First-principles data

| Crystal | Symmetry | System | Theory | Largest local magnetic moment (spin contribution) [Bohr magnetons] |
|---|---|---|---|---|
| CrGeTe2(100) slab | Pnnm | 6.8-Å-thick slab | DFT (LDA) | 3.713 |